First-principles data

With r²SCAN, we obtain for tantalum on the tungsten site (Ta_W) (next to 6 Mo and 2 W) in Mo1 W2 (space group C2/m, no. 12) (1 in 16) a substitution energy E_sub of -0.56 eV.